a-InGaZnO4 (6.9 OH/nm²), surface O atom (bonded to 2 Zn, and to Zr of the adsorbate; 0.2 Å below the adsorbate-free surface's top heavy atom) beside the adsorbed product of the step O-ZrCl3* + H2O → O-ZrCl2(OH)* + HCl (earlier: ZrCl4 binds at O-H and loses Cl as HCl), areal coverage of 0.86 per square nanometer by PBEsol ΔSCF on r2SCAN+rVV10 geometries (remark: its lab check passed, but had no case like this; one small patch, and a learned potential made the glass; the surface is metastable, as it has a lower form; the product may have lower forms) -> BE(O 1s) relative to E_vac of the surface prior to adsorption (single-line experimental calibration) 534.99 eV, ΔBE(O 1s) vs. the substrate peak 0.34 eV